Crystal  Symmetry  System  Method  Remark  Overall reaction energy per atom removed [eV]
fluorinated β-Ga2O3(010) with 11.6 F/nm²  -  reaction Ga* + 3 F* + PEt3(g) → Ga vacancy + GaF3(PEt3)(g) at a top Ga atom (originally bonded to 3 F and 2 O), 1.37 nm² cell  HSE06-D3(BJ)//r2SCAN+rVV10  not checked against measurements; the surface is metastable, as it has a lower form  2.42
bulk NiCl2 crystal  R-3m  etch reaction NiCl2(s) + C2H6(g) → NiCl(C2H5)(g) + HCl(g)  RPBE//r2SCAN+rVV10  only r2SCAN+rVV10 has a lab check's verdict; another spin state is close in energy  2.25
MgF2(110)  -  reaction Mg* + 2 F* + 2 pyridine(g) → Mg vacancy + MgF2(py)2(g) (py = pyridine) at a top Mg atom (originally bonded to 5 F), 1.58 nm² cell  rev-vdW-DF2//r2SCAN+rVV10  not checked against measurements  3.03
amorphous Al2O3 with 7.2 F/nm²  -  reaction Al* + 3 F* + SiI4(g) → Al vacancy + AlF2I(g) + SiFI3(g) at a top Al atom (originally bonded to 2 O and 2 F), 1.11 nm² cell  RPBE//r2SCAN+rVV10  r2SCAN+rVV10 missed its lab check on which materials etch; one patch of a glass that a learned potential made; the surface is metastable, as it has a lower form  1.54
bulk ZrF4  C2/c  etch reaction ZrF4(s) + 3 iPrOH(g) → ZrF(OiPr)3(g) + 3 HF(g)  RPBE//r2SCAN+rVV10  only r2SCAN+rVV10 has a lab check's verdict  1.94
(110) face of rutile SnO2 without adsorbates  -  reaction Sn* + 4 CH3COOH(g) → Sn vacancy holding 4 H + Sn(CH3COO)4(g) at a top Sn atom (originally bonded to 5 O), 1.29 nm² cell  RPBE//r2SCAN+rVV10  r2SCAN+rVV10 missed its lab check on which materials etch; sensitive to the slab's thickness  -1.30
(10-14)-oriented CoCl2 surface  -  reaction Co* + 2 Cl* + HBr(g) → Co vacancy + CoClBr(g) + HCl(g) at a top Co atom (originally bonded to 5 Cl), 1.49 nm² cell  HSE06-D3(BJ)//r2SCAN+rVV10  r2SCAN+rVV10 missed its lab check on which materials etch  2.88
β-phase ZrF4(100)  -  reaction Zr* + 4 F* + 3 CF3COOH(g) → Zr vacancy + ZrF(CF3COO)3(g) + 3 HF(g) at a top Zr atom (originally bonded to 6 F), 1.54 nm² cell  r2SCAN+rVV10  this method missed its lab check on which materials etch  3.99
(110)-oriented ZnF2 surface  -  reaction Zn* + 2 F* + 2 Hacac(g) → Zn vacancy + Zn(acac)2(g) + 2 HF(g) at a top Zn atom (originally bonded to 5 F), 1.65 nm² cell  r2SCAN+rVV10  this method missed its lab check on which materials etch  2.92
bulk AlF3 crystal  R-3c  etch reaction AlF3(s) + 2 Hacac(g) → AlF(acac)2(g) + 2 HF(g)  HSE06-D3(BJ)//r2SCAN+rVV10  only r2SCAN+rVV10 has a lab check's verdict  2.04
bulk InF3  R-3c  etch reaction InF3(s) + CO(g) → InF3(CO)(g)  r2SCAN+rVV10  -  3.11
(110)-oriented CuCl surface  -  reaction Cu* + Cl* + CNCH3(g) → Cu vacancy + CuCl(CNCH3)(g) at a top Cu atom (originally bonded to 3 Cl), 1.60 nm² cell  HSE06-D3(BJ)//r2SCAN+rVV10  not checked against measurements; the whole slab distorted, so it may not be the real surface  0.97